Simulation summary

- Ba2As (space group Cmc21, No. 36): DFT-HSE06 calculated E_gap 0.42 eV
- UMgPb2O6 (space group P21/c, No. 14): r2SCAN shifted to the HSE06 gap direct optical absorption onset E_onset at 1 μm⁻¹ 3.00 eV, calculated offset of the absorption onset above the band gap 0.24 eV, direct optical absorption onset E_onset at 10 μm⁻¹ 4.24 eV, α_dir(589 nm) 0.00 per μm, theoretical maximum power conversion efficiency of a 0.5 μm thick solar cell from direct absorption 4.6 %
- VP2S6 (space group P1, No. 1): r2SCAN+rVV10 m*e (∥ layers) 2.1 m0, density-of-states mass of conduction electrons 2.1 m0, 300 K effective density of conduction-band states NC 7.5e+19 cm⁻³, gap to the next-higher conduction band in the same spin channel 0.16 eV, energy of the opposite-spin conduction band minimum above the CBM 0.84 eV, effective hole mass 2.6 m0
- ZnAuZrSc (space group Pmm2, No. 25): DFT-r2SCAN NN Sc–Au separation 2.81 Å, NN Sc–Zn separation 2.85 Å, NN Zr–Zn separation 2.90 Å